DFT results

At the r2SCAN with HSE06 band edges level, a fluorine-for-sulfur substitution (FS) in Ag2CdGa2S8Zn3 [No. 1] (1a position with (x, y, z) = (0.85, 0.82, 0.74)) shows a (1+/1−) level relative to the valence band maximum of 2.05 eV and a (1+/1−) level's depth below the conduction band minimum of 0.61 eV.
At the r2SCAN with HSE06 band edges level, P on O's site in Dy2O3 [Ia-3] (remark: further charges may be stable) shows a ZPL for capture of a valence-band hole (initial charge state -1) of 3.20 eV, a Franck–Condon relaxation energy on hole trapping by the -1 charge state of 0.95 eV, a ⟨ħω⟩ (h⁺ capture, initial q = -1) of 49 meV, a lower bound on the electron–phonon coupling strength (Huang–Rhys S) for hole capture at defect charge -1 of 19.1, a ΔEb (classical, nonradiative hole capture, q = -1) of 1.34 eV and a luminescence band maximum for radiative capture of a hole by the defect with charge -1 of 2.25 eV.
According to HSE06 hybrid DFT, Cl on Te's site next to a vacancy of Te in zinc-blende CdTe [F-43m] (remark: the host may rearrange around Cl_Te–v_Te(-1); shallow levels aren't counted) has a lower limit of the stable charge-state range of -1 e.
According to r2SCAN meta-GGA, Mg_i diffusion in hafnium(IV) oxide [No. 14] (monoclinic, charge state +2) has a (-1 0 2) in-plane migration barrier of 2.73 eV and a migration barrier ΔEm in all three dimensions (upper limit) of 2.77 eV.
According to r2SCAN meta-GGA, the (20-1) surface plane of LaNi4Y2Zn2 [No. 12] (half a plane of La termination above Y) has a workfunction of 2.64 eV.
According to r2SCAN with HSE06 band edges, S vacancy in Hf2N2S [Immm] (in the growth that favours it most) has a defect formation energy at mid-gap of 2.38 eV.
At the r2SCAN meta-GGA level, the (010) surface plane of AlO4Ru [No. 14] (2 O termination above AlRu) shows a filled surface-state level above Ev of 0.14 eV and a scalar surface stress ½ Tr f (positive if tensile) of 0.8 N/m.
At the r2SCAN meta-GGA level, spinel trinickel tetrasulfide shows a computed bandgap of 0.00 eV.